crystal, space group, case, measured, method, result
La-Nb-Sn compound LaNbSn2, Cmcm, -, -, DFT (r2SCAN), net magnetic moment 0.06 μB per atom
zinc-blende MnTe, -, -, "MnTe (P63/mmc): cohesive energy 585 kJ/mol (heats of formation); MnTe (hexagonal, P63/mmc): density 6 g/cm³ (298 K)", DFT (r2SCAN), density 4.83 g/cm³; energy above competing phases 21 meV/atom; cohesive energy 3.34 eV/atom
copper chromium selenide Cu4CrSe5, P2/m, -, -, r2SCAN+rVV10, density 6.03 g/cm³; energy above competing phases 17 meV/atom; cohesive energy 3.73 eV/atom; states at Fermi level 0.45 per eV per atom
Ag2F11TaXe, P1, -, -, r2SCAN+rVV10, density 5.43 g/cm³; energy above competing phases 54 meV/atom; cohesive energy 3.65 eV/atom
K3LiMgMn2Zn7InP9, Cm, -, -, DFT (r2SCAN), volume 20.8 Å³ per atom
Hf-Co-Pd-Sn compound HfCoPdSn, F-43m, -, -, r2SCAN+rVV10, density 11.68 g/cm³; energy above competing phases 114 meV/atom; cohesive energy 5.38 eV/atom; states at Fermi level 0.37 per eV per atom
Sr-Mg-In compound SrMg5In, P4/nmm, ISPIN = 1, -, DFT (r2SCAN), volume 26.2 Å³ per atom
molybdenum boride Mo5B3, I4/mcm, -, -, DFT (r2SCAN), bulk modulus 310 GPa